DFT results

Within r²SCAN, As4Cu2Hf2Pd2Ti in Pm, no. 6 is found to have a mean Bader charge (Hf) of 1.69 e, a mean Bader charge (Ti) of 1.40 e, a mean Bader charge (Pd) of -0.52 e, a mean Bader charge (Cu) of 0.01 e and a mean Bader charge (As) of -0.94 e.

C28H32CdN2O4P2S4 in P-1 was studied in r2SCAN+rVV10, where its mean Bader charge (S) equals -0.92 e.

Within r²SCAN, Pd7BiP2 in I4/mmm is found to have a mean Bader charge (Pd) of -0.09 e, a mean Bader charge (Bi) of 0.57 e and a mean Bader charge (P) of 0.02 e.

Within r²SCAN, InNd3S6 in Pnnm, no. 58 is found to have a mean Bader charge (Nd) of 1.96 e, a mean Bader charge (In) of 1.44 e and a mean Bader charge (S) of -1.22 e.

Rb2Na2SeS in P4mm was studied in r2SCAN+rVV10, where its mean Bader charge (Rb) equals 0.77 e, its mean Bader charge (Na) equals 0.82 e, its mean Bader charge (Se) equals -1.57 e and its mean Bader charge (S) equals -1.60 e.

Within r2SCAN+U, CrF6KMg in P-31c, no. 163 is found to have a mean Bader charge (K) of 0.92 e, a mean Bader charge (Mg) of 1.79 e, a mean Bader charge (Cr) of 2.05 e and a mean Bader charge (F) of -0.79 e.

Within r²SCAN, AgEuH6Ir in F-43m, no. 216 is found to have a mean Bader charge (Eu) of 1.50 e, a mean Bader charge (Ir) of 0.00 e, a mean Bader charge (Ag) of 0.42 e and a mean Bader charge (H) of -0.32 e.

Ba2Pt3Sr2 in C2/m, no. 12 was studied in r²SCAN, where its mean Bader charge (Ba) equals 1.19 e, its mean Bader charge (Sr) equals 1.25 e and its mean Bader charge (Pt) equals -1.63 e.

SiSnSr in C2/m, no. 12 was studied in r²SCAN, where its mean Bader charge (Sr) equals 1.36 e, its mean Bader charge (Sn) equals -0.49 e and its mean Bader charge (Si) equals -0.87 e.

monazite-type CaO4S in P2_1/c, no. 14 was studied in r²SCAN, where its mean Bader charge (Ca) equals 1.70 e, its mean Bader charge (S) equals 4.09 e and its mean Bader charge (O) equals -1.45 e.

Within r²SCAN, Au6Pd6Y in Immm, no. 71 is found to have a mean Bader charge (Y) of 1.99 e, a mean Bader charge (Pd) of -0.06 e and a mean Bader charge (Au) of -0.28 e.

Pb5Cu2(CO3)(SO4)3(OH)6 in Pmn21 was studied in r2SCAN+U+rVV10, where its mean Bader charge (Pb) equals 1.50 e, its mean Bader charge (Cu) equals 1.28 e, its mean Bader charge (H) equals 0.62 e, its mean Bader charge (C) equals 2.37 e, its mean Bader charge (S) equals 4.05 e and its mean Bader charge (O) equals -1.35 e.

Within r²SCAN, In5Zn in P-6m2, no. 187 is found to have a mean Bader charge (Zn) of -0.07 e and a mean Bader charge (In) of 0.01 e.

Pb3GaCl7 in C2/m was studied in r2SCAN+rVV10, where its mean Bader charge (Pb) equals 1.34 e, its mean Bader charge (Ga) equals 0.79 e and its mean Bader charge (Cl) equals -0.69 e.

CrLi2O14P4V in P1, no. 1 was studied in r2SCAN+U, where its mean Bader charge (Li) equals 0.92 e, its mean Bader charge (Cr) equals 2.01 e, its mean Bader charge (V) equals 2.07 e, its mean Bader charge (P) equals 3.89 e and its mean Bader charge (O) equals -1.53 e.

ordered Zr0.75Ti0.25Rh in P4/mmm, no. 123 was studied in r²SCAN, where its mean Bader charge (Zr) equals 1.49 e, its mean Bader charge (Ti) equals 1.49 e and its mean Bader charge (Rh) equals -1.49 e.

GaIn3Pt in C2/m, no. 12 was studied in r²SCAN, where its mean Bader charge (Pt) equals -1.30 e, its mean Bader charge (In) equals 0.32 e and its mean Bader charge (Ga) equals 0.34 e.

Within r2SCAN+rVV10, ordered ZrI1.5Br1.5 in P-62m, no. 189 is found to have a mean Bader charge (Zr) of 1.77 e, a mean Bader charge (I) of -0.57 e and a mean Bader charge (Br) of -0.61 e.

Within r2SCAN+rVV10, AsGaS3Se in P1, no. 1 is found to have a mean Bader charge (Ga) of 1.23 e, a mean Bader charge (As) of 1.04 e, a mean Bader charge (Se) of -0.39 e and a mean Bader charge (S) of -0.63 e.

Within r2SCAN+rVV10, AsAu2Te in Cm, no. 8 is found to have a mean Bader charge (Au) of -0.19 e, a mean Bader charge (As) of 0.16 e and a mean Bader charge (Te) of 0.21 e.

AtBiS in P2_1/m, no. 11 was studied in r2SCAN+rVV10, where its mean Bader charge (Bi) equals 1.20 e, its mean Bader charge (S) equals -0.84 e and its mean Bader charge (At) equals -0.36 e.

Cl6Fr2LiSb in Fm-3m, no. 225 was studied in r2SCAN+rVV10, where its mean Bader charge (Fr) equals 0.88 e, its mean Bader charge (Li) equals 0.92 e, its mean Bader charge (Sb) equals 1.71 e and its mean Bader charge (Cl) equals -0.73 e.

Within r²SCAN, MgRh4SnZn2 in P4/mmm, no. 123 is found to have a mean Bader charge (Mg) of 1.60 e, a mean Bader charge (Rh) of -0.81 e, a mean Bader charge (Zn) of 0.41 e and a mean Bader charge (Sn) of 0.81 e.

Within r²SCAN, Ba2Cu3F14Sr in C2/c, no. 15 is found to have a mean Bader charge (Ba) of 1.77 e, a mean Bader charge (Sr) of 1.73 e, a mean Bader charge (Cu) of 1.65 e and a mean Bader charge (F) of -0.73 e.